Calculated properties

We ran a mean-field microkinetic model on r2SCAN+rVV10//rev-vdW-DF2 (worse than guessing on published processes) on thermal ALD of HfSi on Si-terminated HfSi(210) (axes b < c < a) from HfCp2Cl2, then SiH3Cl (doses: 10 Pa for 2 s then 100 Pa for 10 s, with 5 s purges) (remark: this model missed its lab check; the model has no sink for the precursor's carbon, so any that stays limits growth; no growth of HfSi, with solid SiC favoured; that may be false, as this functional puts deposition too far uphill) and found that its net Hf GPC at 400 °C is 0.00 atoms/nm² and its net Si GPC at 400 °C is 0.00 atoms/nm².